DFT results

Formula; Space group; Functional; Magnetic moment [μB per atom]
W2FePt9; P4/mmm; HSE12; 0.16